We ran r2SCAN meta-GGA on Ge₄Mo₃Y₂ (P2₁/c, No. 14) and found that its Y 4d projected DOS at the Fermi level (states/eV per Y atom) is 0.19, its Mo 4d projected DOS at the Fermi level (states/eV per Mo atom) is 0.77, its Ge 4s projected DOS at the Fermi level (states/eV per Ge atom) is 0.007 and its Ge 4p projected DOS at the Fermi level (states/eV per Ge atom) is 0.081. When MgAg12Al6 (R-3) is calculated with r2SCAN meta-GGA, the Ag 4d projected DOS at the Fermi level (states/eV per Ag atom) is 0.041 and the Al 3p projected DOS at the Fermi level (states/eV per Al atom) is 0.33. When InSn₆Sr₂ (Immm, No. 71) is calculated with r2SCAN meta-GGA, the Sr 4d projected DOS at the Fermi level (states/eV per Sr atom) is 0.27, the In 5s projected DOS at the Fermi level (states/eV per In atom) is 0.18, the In 5p projected DOS at the Fermi level (states/eV per In atom) is 0.45, the Sn 5s projected DOS at the Fermi level (states/eV per Sn atom) is 0.060 and the Sn 5p projected DOS at the Fermi level (states/eV per Sn atom) is 0.28. When In₃Ni₂Sr₂ (C2/m, No. 12) is calculated with r2SCAN meta-GGA, the Sr 4d projected DOS at the Fermi level (states/eV per Sr atom) is 0.35, the Ni 3d projected DOS at the Fermi level (states/eV per Ni atom) is 0.50, the In 5s projected DOS at the Fermi level (states/eV per In atom) is 0.037 and the In 5p projected DOS at the Fermi level (states/eV per In atom) is 0.39.